Simulation summary

compound & case & functional & remark & result \\
\hline
reaction Mo(PhMe)2* → Mo(PhMe)* + PhMe* on Mo(110) precovered with 1.1 PhMe per nm² & lateral cell area: 1.75 nm² & harmonic transition-state theory on rev-vdW-DF2 & this method missed its lab check on clean surfaces' barriers; the barrier may be far too high, as the path may not begin at the reactant's lowest pose; the path may rise further; only an estimate, as no saddle converged; may be too fast, as any rise to the separated fragments isn't counted & log10 k$_{f}$(200 °C) in s⁻¹ 1.3; log10 k$_{f}$(300 °C) in s⁻¹ 3.3; log10 k$_{f}$(400 °C) in s⁻¹ 4.7 \\
reaction Co(acac)3* → Co(CH3C(O)CHC(CH2)O)(acac)2* + H* on Si-terminated CoSi2(111) precovered with 2.0 acac per nm² & 1.49 nm² cell, acac: acetylacetonate & harmonic transition-state theory on r2SCAN+rVV10//rev-vdW-DF2 & the same calculation in rev-vdW-DF2 missed its lab check on clean surfaces' barriers; may be too fast, as any rise to the separated fragments isn't counted & log10 k$_{f}$(200 °C) in s⁻¹ 0.2; log10 k$_{f}$(300 °C) in s⁻¹ 2.3; log10 k$_{f}$(400 °C) in s⁻¹ 3.7; log10 of the unblocked reaction probability per gas-surface encounter at 300 °C (no blocking by the layer) -8.5 \\
the reaction AlH3(N(CH3)3)* → AlH3* + N(CH3)3* on Al/Cu-terminated η2-CuAl(001) (axes b < c < a) & - & harmonic transition-state theory on r2SCAN+rVV10//rev-vdW-DF2 & the same calculation in rev-vdW-DF2 missed its lab check on barriers; the saddle has no imaginary mode on a rigid slab & log10 k$_{f}$(200 °C) in s⁻¹ -1.7; log10 k$_{f}$(300 °C) in s⁻¹ 1.0; log10 k$_{f}$(400 °C) in s⁻¹ 2.9; log₁₀(k_−1/s⁻¹), reverse step, per site with θ = 1 for each reacting adsorbate, T = 300 °C 2.2; log10 of the reactive sticking coefficient at 300 °C 0.0 \\
dissociation of adsorbed CH$_{3}$N(CH)CHC(CH$_{2}$)O into adsorbed CH$_{3}$NCHC(CH$_{2}$)O and CH on Ni/Si-terminated NiSi(010) (lattice parameters b < a < c) & - & harmonic transition-state theory on rev-vdW-DF2 & this method missed its lab check on barriers & log10 k$_{f}$(200 °C) in s⁻¹ 1.2; log10 k$_{f}$(300 °C) in s⁻¹ 3.2; log10 k$_{f}$(400 °C) in s⁻¹ 4.6; log₁₀(k_−1/s⁻¹), reverse step, per site with θ = 1 for each reacting adsorbate, T = 300 °C -3.6 \\